Computed values

TaSi2, (0001) film, about 11 Å thick, with Mo for the outermost Ta
functional: DFT (PBE)
WF: 4.4 eV